formula  symmetry  functional  mixing energy relative to Li$_{3}$YAs$_{2}$ and Li$_{3}$LuAs$_{2}$ in the P-3m1 structure [meV/atom]
Li6YLuAs4  C2/m  N12  0.655